DFT results

singly coordinated O bonded to one Si near the a-SiO2/monolayer MoS2 interface, in the amorphous SiO2, 0.5 Å away from interface 1
functional: HSE06+D3(BJ)
remark: one site in one model; a metastable level; includes a wider rearrangement of the stack; this method missed its lab check
transition level above valence band of monolayer MoS2 (+1/0): 1.25 eV
transition level above valence band of monolayer MoS2 (0/-1): 0.89 eV

O vacancy with 2 N in place of 2 O beside it near the interface of amorphous HfO2 on monolayer MoS2, in the amorphous HfO2, 1.1 Å away from interface 1
functional: HSE06+D3(BJ)
remark: one site in one model; a metastable level; includes a wider rearrangement of the stack; this method missed its lab check
transition level above valence band of monolayer MoS2 (+1/0): 0.90 eV

O vacancy near the interface of amorphous Al2O3 on single-layer MoS2, within a-Al2O3, 5.3 Å beyond interface 2, first shell of 3 Al
functional: HISS
remark: one site in one model; one charge is only metastable; the same calculation in HSE06 missed its lab check
transition level above valence band of monolayer MoS2 (+1/0): 2.40 eV